DFT results

Compound & Method & Remark & log10 of the forward rate constant in s⁻¹ at 200 °C & log10 of the forward rate constant in s⁻¹ at 300 °C & log10 of the forward rate constant in s⁻¹ at 400 °C & log10(k_rev/s⁻¹) at 300 °C, per site at unit coverages \\
\hline
fragmentation of adsorbed SiI2OH into SiI2 and OH adspecies on Si-terminated Mo3Si(110) & harmonic transition-state theory on rev-vdW-DF2 & this method missed its lab check on barriers & 1.7 & 3.6 & 4.9 & 6.5 \\
CNH* dissociation into NH* and C* on Ru(10-11) & harmonic transition-state theory on r2SCAN+rVV10//rev-vdW-DF2 & the same calculation in rev-vdW-DF2 missed its lab check on barriers & 4.4 & 5.9 & 6.9 & -5.8 \\
dissociation of adsorbed CH3CH2CHC into adsorbed CH2CH2CHC and H on Rh(211) & harmonic transition-state theory on RPBE//rev-vdW-DF2 & - & 5.5 & 6.6 & 7.4 & 7.7 \\
cyclo[CH(SiI2)CHCHCHCH]* → cyclo[CH(SiI)CHCHCHCH]* + I* on Si-terminated RhSi(011) (MnP type, b < a < c) & harmonic transition-state theory on optB88-vdW//rev-vdW-DF2 & the same calculation in rev-vdW-DF2 missed its lab check on barriers & 10.5 & 10.8 & 11.1 & 11.4 \\